- thermal ALD of Ru on Ru(0001) from Ru(Me-amd)2(CO)2, then B2H6, doses: 10 Pa for 2 s then 100 Pa for 10 s, with 5 s purges, Me-amd: N,N'-dimethylacetamidinate: a mean-field microkinetic model on r2SCAN+rVV10//rev-vdW-DF2 (worse than guessing on published processes) (remark: this model missed its lab check; the model has no sink for the precursor's carbon, so any that stays limits growth; no growth of Ru, with solid BN favoured; that may be false, as this functional puts deposition too far uphill) net growth per cycle of ruthenium at a deposition temperature of 100 °C 0.00 atoms/nm²